HSE06 hybrid DFT predicts that a gate stack of 5 nm HfO2 on 3 nm SiO2 with isolated Sn dopants in the HfO2 has a binding energy of 0.000 eV.